{"compound": "zirconium mononitride (ZrN)", "space_group": "Fm-3m, no. 225", "system": "S bound to the N vacancy, S in 6-fold Zr coordination", "method": "RPBE on rescaled r2SCAN geometries", "remark": "not checked against measurements; the lowest interstitial has a host atom off its site, which may take a high barrier to reach; in the undisturbed crystal it would dissolve less, bind to vacancies much more strongly and perhaps move faster; the small cell strains the interstitial, raising its energy", "ZPE-uncorrected E_bind(S_i–vacancy) with attraction taken as positive [eV]": 5.49, "zero-point-corrected vacancy binding energy E_bind of interstitial S (ZPE from r2SCAN, positive when binding is favorable) [eV]": 5.49}
{"compound": "titanium monocarbide (TiC)", "space_group": "Fm-3m, no. 225", "system": "S bound to the C vacancy, S in 6-fold Ti coordination", "method": "r2SCAN+rVV10 on rescaled r2SCAN geometries", "remark": "not checked against measurements; the lowest interstitial has a host atom off its site, which may take a high barrier to reach; in the undisturbed crystal it would dissolve less, bind to vacancies much more strongly and perhaps move faster", "ZPE-uncorrected E_bind(S_i–vacancy) with attraction taken as positive [eV]": 4.33, "zero-point-corrected vacancy binding energy E_bind of interstitial S (ZPE from r2SCAN, positive when binding is favorable) [eV]": 4.33}
{"compound": "AlTiN₂", "space_group": "I4₁/amd, no. 141", "system": "S bound to the Al vacancy, 2 N adjacent to S, one Ti atom relocated from its regular position to one of the Al sites", "method": "r2SCAN+rVV10 on rescaled r2SCAN geometries", "remark": "not checked against measurements; the small cell strains the interstitial, raising its energy; the lone vacancy reconstructs, with one Ti atom moved from its own site to a site of Al", "ZPE-uncorrected E_bind(S_i–vacancy) with attraction taken as positive [eV]": 1.21, "zero-point-corrected vacancy binding energy E_bind of interstitial S (ZPE from r2SCAN, positive when binding is favorable) [eV]": 1.22}
{"compound": "Ni3Si", "space_group": "Pm-3m", "system": "S trapped at a vacancy of Ni, S next to 11 Ni and 1 Si, one Si atom moved from its own site to a site of Ni", "method": "r2SCAN+rVV10 on rescaled r2SCAN geometries", "remark": "not checked against measurements; the small cell strains the interstitial, raising its energy", "ZPE-uncorrected E_bind(S_i–vacancy) with attraction taken as positive [eV]": 3.75, "zero-point-corrected vacancy binding energy E_bind of interstitial S (ZPE from r2SCAN, positive when binding is favorable) [eV]": 3.79}
{"compound": "titanium monosilicide (TiSi)", "space_group": "Pnma, no. 62", "system": "S bound to the Si vacancy, S coordinated by 7 Ti and 2 Si", "method": "r2SCAN+rVV10 on rescaled r2SCAN geometries", "remark": "not checked against measurements", "ZPE-uncorrected E_bind(S_i–vacancy) with attraction taken as positive [eV]": 5.65, "zero-point-corrected vacancy binding energy E_bind of interstitial S (ZPE from r2SCAN, positive when binding is favorable) [eV]": 5.67}
{"compound": "IrO2", "space_group": "P42/mnm", "system": "S trapped at a vacancy of O, S next to 3 Ir and 1 O", "method": "RPBE on rescaled r2SCAN geometries", "remark": "not checked against measurements", "ZPE-uncorrected E_bind(S_i–vacancy) with attraction taken as positive [eV]": 5.13, "zero-point-corrected vacancy binding energy E_bind of interstitial S (ZPE from r2SCAN, positive when binding is favorable) [eV]": 5.14}
{"compound": "nickel (Ni)", "space_group": "Fm-3m, no. 225", "system": "S–vacancy complex, ferromagnetic phase, 12 Ni in the first coordination shell of S", "method": "r2SCAN on rescaled RPBE geometries", "remark": "not checked against measurements; this functional tends to overestimate metals' moments", "ZPE-uncorrected E_bind(S_i–vacancy) with attraction taken as positive [eV]": 3.40, "vacancy trapping energy of interstitial sulfur (ZPE from RPBE, positive if trapping is favorable) [eV]": 3.46}
{"compound": "MoSi2", "space_group": "I4/mmm", "system": "S trapped at a vacancy of Mo, S next to 5 Si", "method": "RPBE on rescaled r2SCAN geometries", "remark": "not checked against measurements", "ZPE-uncorrected E_bind(S_i–vacancy) with attraction taken as positive [eV]": 4.55, "zero-point-corrected vacancy binding energy E_bind of interstitial S (ZPE from r2SCAN, positive when binding is favorable) [eV]": 4.58}